{"compound": "magnesium-doped Hf0.5Zr0.5O2, monoclinic P21/c polymorph, 3.12% cation-site substitution, 1.56% of O sites vacant as compensation", "system": "in-plane lattice fixed to the polar phase's (001) plane at +1% biaxial strain, most stable orientation of this phase, one Zr16Hf15MgO63 special quasirandom structure", "method": "GGA-PBEsol", "remark": "not checked against measurements", "calculated band gap (counting any defect levels) [eV]": 3.8}
{"compound": "perovskite SrTiO3/BaTiO3 (111) superlattice", "system": "(m, n) = (1, 1) cation layers, stress σ = 0, space group R3m", "method": "DD-PBE0 on r2SCAN+rVV10 geometries", "remark": "not checked against measurements", "calculated band gap [eV]": 3.6}
{"compound": "w-Ga0.75Sc0.25N:B with B at 12.5% of cation sites", "system": "stress-free, Ga30Sc12B6N48 SQS supercell, one configuration", "method": "r2SCAN meta-GGA", "remark": "the same calculation in HSE06 missed its lab check", "calculated band gap (counting any defect levels) [eV]": 2.3}
{"compound": "Al,Ga-codoped polar orthorhombic (Pca2_1) ZrO2 with Al on 3.12% and Ga on 3.12% of the cation sites and compensating vacancies on 1.56% of the O sites", "system": "no applied stress, one quasirandom Zr30AlGaO63 supercell, lowest-energy route found for polarity inversion of 32 f.u., path unconstrained", "method": "HSE06 on r2SCAN+rVV10 geometries", "calculated band gap (at the transition state) [eV]": 5.0}
{"compound": "180° domain wall on the (100) plane in tetragonal PbTiO3", "system": "with a and b clamped to SrTiO3", "method": "r2SCAN+rVV10", "remark": "not checked against measurements", "calculated band gap (of a single domain, on the supercell's k-mesh) [eV]": 2.0, "calculated band gap (with the walls, on the supercell's k-mesh) [eV]": 2.1, "valence band edge relative to a single domain's [eV]": -0.04, "conduction band edge relative to a single domain's [eV]": 0.03}
{"compound": "HfO2 (Pbcn, SG 60) with antimony at 18.8% of cation sites, charge neutrality being kept by oxygen vacancies at 4.69% of oxygen sites", "system": "stress-free, Hf26Sb6O61 SQS supercell, one configuration", "method": "HSE06 on r2SCAN+rVV10 geometries", "remark": "not checked against measurements", "calculated band gap (counting any defect levels) [eV]": 3.5}
{"compound": "w-ZnO:Mg with Mg at 25% of cation sites", "system": "stress-free, Zn36Mg12O48 SQS supercell, one configuration", "method": "HSE06 on r2SCAN+rVV10 geometries", "remark": "this method missed its lab check", "calculated band gap (counting any defect levels) [eV]": 3.1}
{"compound": "zinc-blende-type GaN alloyed with Mg and Si at cation fractions of 4.17% and 4.17%, respectively", "system": "stress-free, Ga44Mg2Si2N48 SQS supercell, one configuration", "method": "HSE06 on r2SCAN+rVV10 geometries", "remark": "this method missed its lab check", "calculated band gap (counting any defect levels) [eV]": 2.9}
{"compound": "ZrO2, tetragonal, S.G. P42/nmc", "system": "on a (101) polar-phase template at -2% epitaxial strain, each phase in its own minimum-energy orientation", "method": "DFT-LDA", "remark": "not checked against measurements", "calculated band gap [eV]": 4.0}
{"compound": "wurtzite AlN co-doped with Be (8.33% of cation sites) and Si (8.33% of cation sites)", "system": "stress-free, Al40Be4Si4N48 SQS supercell, one configuration", "method": "HSE06 hybrid DFT", "remark": "this method missed its lab check", "calculated band gap (counting any defect levels) [eV]": 5.3}
{"compound": "Pca2₁ Hf0.5Zr0.5O2 with 6.25% La on cation sites, compensated by vacancies on 1.56% of O sites", "system": "(001) thin film, in-plane biaxial strain 0%, one Hf15Zr15La2O63 quasirandom supercell, homogeneous ferroelectric switching along the polar/spacer layer-exchange path", "method": "HSE06 on r2SCAN+rVV10 geometries", "remark": "the band's highest image may be no saddle", "calculated band gap (at the transition state) [eV]": 5.2}
{"compound": "180° DW on (31-40) in wurtzite-type AlN", "system": "IDB* structure, kink-kink separation 3.5 cells, kink-mediated wall motion using the existing kinks, ε_biax = -4% (⊥ polar axis)", "method": "HSE06 on r2SCAN+rVV10 geometries", "remark": "not checked against measurements; small changes of the gap are unreliable", "calculated band gap (of a single domain, on the supercell's k-mesh) [eV]": 6.1, "calculated band gap (with the walls, on the supercell's k-mesh) [eV]": 6.1, "valence band edge relative to a single domain's [eV]": -0.05, "conduction band edge relative to a single domain's [eV]": -0.01}